First-principles data

Crystal & Symmetry & Case & Theory & Remark & Result \\
\hline
CaN2(100) surface & I4/mmm & 5.4-Å-thick slab & DFT-PBE & - & workfunction 2.60 eV \\
C54 TiGe2 & Fddd & (001) surface, 10.9 Å film & DFT (LDA) & - & density of electronic states g(E) within roughly 0.2 eV on either side of the Fermi level 0.766 states/eV per atom \\
Nb3Mo3C5N & P31m & Bi substituting for Nb, 16.7% Bi & DFT (r2SCAN) & - & a 5.263 Å; length of lattice vector c 5.764 Å; mean dopant–neighbour distance over the 6 closest atoms 2.533 Å; relative variation of the volume per atom 3.437 % \\
ordered Ta0.5Nb0.5C(11-20) surface & P-6m2 & 5.5-Å-thick slab & DFT-PBE & doubtful: it includes the strain energy of another functional's geometry & surface energy γ 2.10 J m-2 \\
Ga3AlN4 & Cm & - & DFT-PBEsol & - & electron effective mass 0.21 m_0 \\
CuInTe2(010) surface & C2/m & 6.2-Å-thick slab & DFT-PBE & - & mean nearest-neighbor separation 2.739 Å; film thickness measured between the outermost atomic centers 5.025 Å; minimum atomic pair distance r_min 2.620 Å \\
ZrW2N3 & Cmc21 & - & DFT (r2SCAN) & - & formation energy from the elements -0.72 eV/atom \\
ordered Mg0.75Zn0.25O & R-3m & - & HSE06@PBE & - & theoretical max. energy gap near EF 4.928 eV; theoretical energy gap between occupied and unoccupied states 4.928 eV \\
Ba-122 (BaFe2As2) & - & (100) surface plane, 11.7-Å-thick slab & DFT-PBE & doubtful & density of electronic states g(E) within roughly 0.2 eV on either side of the Fermi level 1.123 states/eV per atom \\
Na6Cl5Br & C2/m & - & hybrid DFT (HSE06) & - & theoretical max. energy gap near EF 5.885 eV; theoretical energy gap between occupied and unoccupied states 5.885 eV \\
ordered Sb2Se0.5Te2.5 & C2/m & - & HSE06@PBE & - & theoretical bandgap energy 0.00 eV \\
Ta2WCo9 & R-3m & - & DFT-PBE & doubtful: it includes the strain energy of another functional's geometry & formation energy from the elements -0.18 eV/atom \\